Calculated properties

Mn2Rh3Ge (Cmmm), (010) surface, 19.2 Å film; r2SCAN; net magnetization 1.56 Bohr magnetons per atom
neptunyl fluoride (R-3m), 2D form, 1 monolayer; rVV10; net magnetization 0.20 Bohr magnetons per atom
Cr2O3, (010) film, about 8 Å thick, with V for the outermost Cr; MS-B86bl; net magnetization 1.00 Bohr magnetons per atom
M-gadolinium tantalate, (110) face, slab thickness = 14.4 Å; HSE06; net magnetization 1.17 Bohr magnetons per atom
tolbachite (CuCl2) (C2/m), sheet, 1 layer; PBEsol+D3(BJ); net magnetization 0.00 Bohr magnetons per atom
CrInCs2I5Cl (I4mm); HSE06 (remark: not the ground state); net magnetization 0.30 Bohr magnetons per atom
FeZr2Si2 (C2/m), (010) face, slab thickness = 5.8 Å; r2SCAN (remark: doubtful); net magnetization 0.30 Bohr magnetons per atom
NaCl-type neodymium nitride; PBEsol+SOC; net magnetization 1.47 Bohr magnetons per atom [lab value: saturation moment per atom 1.55 μB (NaCl type, 0 K)]
Fe2Pt2Pd5 (C2/m), (001) surface, 7.8 Å film; HSE06; net magnetization 1.08 Bohr magnetons per atom
VHfO4 (Pmmm), (001) face, slab thickness = 10.0 Å; LDA; net magnetization 0.17 Bohr magnetons per atom
CoRuAg3Cu3 (P2/m); HSE06; net magnetization 0.43 Bohr magnetons per atom
GdCoSi3 (Fmm2); r2SCAN; net magnetization 1.39 Bohr magnetons per atom